formula & space group & case & functional & result \\
\hline
La$_{3}$Pd(100) surface & Pnma & 3.6 Å film & rev-vdW-DF2 & mean density of states in a window of roughly ±0.2 eV centred on E$_{F}$ 2.300 states/eV per atom \\
In2Se & P63/mmc & - & DFT-LDA & mean density of states in a window of roughly ±0.2 eV centred on E$_{F}$ 0.325 states/eV per atom \\
B1 PuTe(110) surface & - & 4.3 Å film & DFT (PBEsol) & mean density of states in a window of roughly ±0.2 eV centred on E$_{F}$ 4.769 states/eV per atom; degree of spin polarisation around E$_{F}$ 100 %; maximum local spin moment 5.349 μB \\
TiSn$_{2}$S$_{6}$ & R$\bar{3}$ & - & rev-vdW-DF2 & mean density of states in a window of roughly ±0.2 eV centred on E$_{F}$ 0.170 states/eV per atom \\
VIrCuGa & F-43m & (110) surface, 18.9 Å film & r2SCAN meta-GGA & mean density of states in a window of roughly ±0.2 eV centred on E$_{F}$ 0.410 states/eV per atom \\
Hf$_{3}$TaNb$_{2}$C$_{6}$(010) surface & C2/m & 14.4 Å film & HSE06 hybrid DFT & mean density of states in a window of roughly ±0.2 eV centred on E$_{F}$ 0.216 states/eV per atom \\
LiZrSe$_{2}$(11$\bar{2}$0) surface & P$\bar{3}$m1 & 11.0 Å film & DFT (PBEsol) & mean density of states in a window of roughly ±0.2 eV centred on E$_{F}$ 0.342 states/eV per atom \\
Sc$_{5}$Sb$_{4}$S(110) surface & I4/mmm & 11.4 Å film & optB88-vdW & mean density of states in a window of roughly ±0.2 eV centred on E$_{F}$ 0.280 states/eV per atom \\